CrAu5 (space group C2/m) was studied in r2SCAN (remark: metallic, and in good metals electrons carry most of the heat), where its Pugh's ductility index (B/G) equals 4.71, its longitudinal acoustic velocity equals 3.33 km/s, its transverse speed of sound equals 1.36 km/s, its average speed of sound equals 1.54 km/s, its Debye characteristic temperature equals 177 K and its minimum lattice thermal conductivity κ_min equals 0.50 W m⁻¹ K⁻¹.
Within r2SCAN, NpU3Na4N8 (space group R-3m) is found to have a Pugh's ductility index (B/G) of 1.96, a longitudinal acoustic velocity of 4.54 km/s, a transverse speed of sound of 2.50 km/s, an average speed of sound of 2.79 km/s, a Debye characteristic temperature of 337 K and a minimum lattice thermal conductivity κ_min of 0.87 W m⁻¹ K⁻¹.
gamma-bismuth triborate was studied in r2SCAN, where its Pugh's ductility index (B/G) equals 1.29, its longitudinal acoustic velocity equals 6.90 km/s, its transverse speed of sound equals 4.26 km/s, its average speed of sound equals 4.70 km/s, its Debye characteristic temperature equals 670 K and its minimum lattice thermal conductivity κ_min equals 2.0 W m⁻¹ K⁻¹.
Within r2SCAN, AlScSr2S5 (space group Cmc21) is found to have a Pugh's ductility index (B/G) of 1.74, a longitudinal acoustic velocity of 5.27 km/s, a transverse speed of sound of 3.01 km/s, an average speed of sound of 3.34 km/s, a Debye characteristic temperature of 350 K and a minimum lattice thermal conductivity κ_min of 0.78 W m⁻¹ K⁻¹.
Within r2SCAN, VAgTeO6 (space group P-31c) is found to have a Pugh's ductility index (B/G) of 3.13, a longitudinal acoustic velocity of 4.69 km/s, a transverse speed of sound of 2.22 km/s, an average speed of sound of 2.49 km/s, a Debye characteristic temperature of 319 K and a minimum lattice thermal conductivity κ_min of 0.94 W m⁻¹ K⁻¹.
Within r2SCAN, ULa2N4 (space group Pbam) is found to have a Pugh's ductility index (B/G) of 2.41, a longitudinal acoustic velocity of 5.33 km/s, a transverse speed of sound of 2.75 km/s, an average speed of sound of 3.08 km/s, a Debye characteristic temperature of 363 K and a minimum lattice thermal conductivity κ_min of 0.94 W m⁻¹ K⁻¹.
ZnMgBaGe2 (space group I-4m2) was studied in r2SCAN (remark: metallic, and in good metals electrons carry most of the heat), where its Pugh's ductility index (B/G) equals 1.38, its longitudinal acoustic velocity equals 4.42 km/s, its transverse speed of sound equals 2.68 km/s, its average speed of sound equals 2.97 km/s, its Debye characteristic temperature equals 310 K and its minimum lattice thermal conductivity κ_min equals 0.67 W m⁻¹ K⁻¹.
As measured, BaY2F8 (C2/m) has a Debye temperature of 389 K (calorimetric, from specific heat at 1.5-25 K). Within r2SCAN, BYF (space group C2/m) is found to have a Pugh's ductility index (B/G) of 2.37, a longitudinal acoustic velocity of 5.27 km/s, a transverse speed of sound of 2.74 km/s, an average speed of sound of 3.06 km/s, a Debye characteristic temperature of 378 K and a minimum lattice thermal conductivity κ_min of 1.0 W m⁻¹ K⁻¹.
Pt2Y3Ge3 (space group Cmcm) was studied in r2SCAN (remark: metallic, and in good metals electrons carry most of the heat), where its Pugh's ductility index (B/G) equals 1.76, its longitudinal acoustic velocity equals 4.66 km/s, its transverse speed of sound equals 2.65 km/s, its average speed of sound equals 2.95 km/s, its Debye characteristic temperature equals 321 K and its minimum lattice thermal conductivity κ_min equals 0.74 W m⁻¹ K⁻¹.
Within r²SCAN+U, MnBa2O3 (space group C2/c) is found to have a Pugh's ductility index (B/G) of 2.10, a longitudinal acoustic velocity of 4.58 km/s, a transverse speed of sound of 2.48 km/s, an average speed of sound of 2.76 km/s, a Debye characteristic temperature of 315 K and a minimum lattice thermal conductivity κ_min of 0.78 W m⁻¹ K⁻¹.
Within r²SCAN+rVV10, Ta2Cu3K3S8 (space group C2/c) is found to have a Pugh's ductility index (B/G) of 1.89, a longitudinal acoustic velocity of 3.01 km/s, a transverse speed of sound of 1.68 km/s, an average speed of sound of 1.87 km/s, a Debye characteristic temperature of 192 K and a minimum lattice thermal conductivity κ_min of 0.42 W m⁻¹ K⁻¹.
CaMgCoF6 (space group P-31c) was studied in r²SCAN+U, where its Pugh's ductility index (B/G) equals 2.33, its longitudinal acoustic velocity equals 6.16 km/s, its transverse speed of sound equals 3.22 km/s, its average speed of sound equals 3.60 km/s, its Debye characteristic temperature equals 458 K and its minimum lattice thermal conductivity κ_min equals 1.3 W m⁻¹ K⁻¹.